Calculated properties

formula	system	functional	remark	result
AlN(0001) surface with 3/4 of the topmost Al atoms terminated by NH₂ and the remaining 1/4 by NH₃	Cl atom (bonded to B; accepting 2 H bonds from N; one of 3 alike) of intact adsorbed BCl3, surface coverage 1.00 nm⁻²	PBEsol ΔSCF on r2SCAN+rVV10 geometries	not checked against measurements; the slab has an unscreened polarization field	Cl 2p3/2 binding energy shift relative to Cl bonded to B in gas-phase BCl₃ -3.79 eV
a single Cu adatom on W(110) with Co in a quarter of its top layer	-	RPBE	the same calculation in r2SCAN+rVV10 missed its lab check on metal adatoms; the added element's arrangement is assumed	adsorption energy relative to the free atom (negative = bound) -3.165 eV
CH₂CCHCH on Ir(111)	-	rev-vdW-DF2	-	nearest-neighbour C_ads–Ir_surf distance 2.00 Å; maximum C–H bond distance in the adsorbate 1.10 Å; longest intra-adsorbate C-C bond length 1.46 Å
amorphous-phase Al₃Lu	amorphized by a melt-quench cycle	LDA on PBEsol geometries	a learned potential made the glass	density of states at the Fermi level 0.48 states/(eV atom); energy above the Pm-3m crystal 0.210 eV/atom
an isolated pair of neutral Li and Si atoms	lowest electronic state found, head-on collision, by centre-of-mass energy	scalar-relativistic CCSD(T)	not checked against measurements	minimum internuclear distance at a collision energy of 1 eV 1.626 Å; minimum internuclear distance at a collision energy of 3 eV 1.479 Å; minimum internuclear distance at a collision energy of 10 eV 1.148 Å; minimum internuclear distance at a collision energy of 30 eV 0.836 Å; minimum internuclear distance at a collision energy of 100 eV 0.581 Å; minimum internuclear distance at a collision energy of 300 eV 0.3864 Å
reaction of adsorbed TaBr₅ with adsorbed Al to form adsorbed TaBr₄ and adsorbed AlBr on the Al-terminated (110) facet of Al₃Ta	-	harmonic transition-state theory on r2SCAN+rVV10//rev-vdW-DF2	the same calculation in rev-vdW-DF2 missed its lab check on barriers; the surface itself rearranges; the saddle has no imaginary mode on a rigid slab; a lower path, on which other bonds change too, may exist; further bonds break past the saddle	base-10 logarithm of the per-site reverse rate constant in s⁻¹ at 300 °C and unit coverages -0.7
bare Mo(110) versus methylated amorphous SiO2 (a model of SiOCH), with 2.8 Si-CH3 and 1.4 OH per nm²	initial uptake of bis(ethylcyclopentadienyl)ruthenium after the inhibitor bis(dimethylamino)dimethylsilane (100 Pa; a full layer wherever it stays), precursor at 10 Pa	transition-state theory on rev-vdW-DF2//r2SCAN+rVV10 (no better than guessing on published processes)	this method missed its lab check on sticking probabilities; first steps on ideal surfaces, not a film's selectivity; one patch of a glass that a learned potential made; the slab may have a lower form; this approach missed its lab check on selectivity; uptake on Mo(110) may be too high; uptake on SiOCH may be too high	log10 of the ratio of the uptake rate on Mo(110) to that on SiOCH at 150 °C 20.0; log10 of the ratio of the uptake rate on Mo(110) to that on SiOCH at 250 °C 15.1; log10 of the ratio of the uptake rate on Mo(110) to that on SiOCH at 350 °C 11.9
methylated a-SiO₂ slab modeling SiOCH, bearing 2.8 Si-CH₃ groups and 1.4 OH groups per nm²	reaction O-H* + Ru(EtCp)2 → O-Ru(EtCp)* + EtCpH (Ru(EtCp)2 = bis(ethylcyclopentadienyl)ruthenium) at a full inhibitor layer of HCOOH (bound by HCOOH + OH* → CHO2* + H2O; 1.4 per nm²), less one molecule per cell,, supercell area of 1.45 nm²	r2SCAN+rVV10	not checked against measurements; one patch of a glass that a learned potential made; the slab may have a lower form	TS energy relative to separated reactants 1.84 eV; activation barrier from the adsorbed state 2.50 eV; TS energy on the inhibited surface relative to that on the uninhibited surface, each at its best site 0.66 eV; ΔE, separated reactants → adsorbed products 1.08 eV; energy of the separated products relative to the separated reactants 2.52 eV
Cu native-oxide surrogate, Cu₂O(100) with 5.6 bridging OH per square nanometer	reaction Hf(NMe2)4 → Hf(NMe2)3* + NMe2* (Hf(NMe2)4 = tetrakis(dimethylamido)hafnium) at a full inhibitor layer of 3-hexyne (bound by hexyne + H* → C6H11*; 2.8 per nm²), less one molecule per cell,, 1.43 nm² surface unit cell, gas-phase pressure of 10 Pa	transition-state theory on rev-vdW-DF2//r2SCAN+rVV10	not checked against measurements; an unconfirmed saddle; with estimated vibrations	log10 k_fwd (k_fwd in s⁻¹, adsorbed reactant) at 250 °C -2.6
otherwise H-terminated Si(001)-(2×1)	reaction Ge2H6(g) → Ge2H5* + H* (dissociative adsorption) at the two atoms of one dimer (bare Si and bare Si), surface supercell of 2.36 nm²	transition-state theory on rev-vdW-DF2//r2SCAN+rVV10	r2SCAN+rVV10 missed its lab check on barriers	common logarithm of the rate constant in s⁻¹ for the adsorbed reactant to cross the barrier at 800 °C 11.2; common logarithm of the rate constant in s⁻¹ for the adsorbed reactant to cross the barrier at 1000 °C 11.4
[Cu(C₇H₅O₂)(H₂O)₅]+ in aqueous media	octahedral, doublet, ligand bound by 1 carboxyl O; ligand, in any protonation state: benzoate	B3LYP-D4/C-PCM with no outer waters	-	highest normal-mode frequency (harmonic) 3843 cm-1
amorphous Ti₄₇N₃₃O₂₀ with one added Ti atom	relaxed from the largest voids, site-averaged	r2SCAN meta-GGA	not checked against measurements; a learned potential made the glass	solution energy relative to bulk Ti -0.82 eV
O vacancy with added N near the amorphous Al₂O₃/amorphous InGaZnO₄ interface	z = 2.0 Å into amorphous Al₂O₃, with z = 0 at interface 1	HSE06 hybrid DFT	one site in one model; a lower structure may be missing; includes a wider rearrangement of the stack; not checked against measurements	passivation reaction energy referenced to N₂ molecules, with the Fermi level at mid-gap of amorphous InGaZnO₄ (negative = exothermic) 1.94 eV; energy of reaction for passivation from NH₃ with 3/2 H₂ given off, Fermi energy at midgap of amorphous InGaZnO₄ (negative = exothermic) 3.06 eV
In₂O₃ in the amorphous state	O atom (bonded to 4 In; 3.40 Å from the defect) at interstitial H (charge +1; as a hydroxyl; nearest metals In at 2.7 Å, In at 2.7 Å, In at 2.7 Å, In at 2.8 Å and In at 2.9 Å)	r2SCAN meta-GGA	not checked against measurements; a learned potential made the glass; without the cell's charged background, about 0.2 eV higher per unit of positive charge; with the core hole its sign may differ	initial-state O 1s binding energy relative to the average for oxygen in the defect-free film 0.20 eV; initial-state oxygen 1s core-electron binding energy minus that of the same atom without the defect 0.25 eV
gaseous HfBr(NMe2)2⁺	singlet, cation of: bromobis(dimethylamido)hafnium	ωB97X-D3(BJ)	-	stockholder (Hirshfeld) charge on Hf 0.93 e; stockholder (Hirshfeld) charge on Br -0.10 e; lowest Hirshfeld charge on a single dimethylamido ligand 0.07 e; maximum Hirshfeld charge among the dimethylamido ligands 0.10 e
the gas-phase dissociative ionization e⁻ + Mg(NH2)(OiPr) → Mg(NH2) + OiPr⁺ (rearranged) + 2 e⁻	-	CCSD(T)//ωB97X-D3(BJ)	not checked against measurements	thermochemical reaction threshold ΔE(0 K) 9.97 eV